Simulation summary

C-type Y2O3, pair made of an oxygen monovacancy and nitrogen substituting for oxygen, charge -1, C1 symmetry by PBEsol at r2SCAN's lattice -> mean distance from N to 3 Y neighbours (for the defect's N) 2.226 Å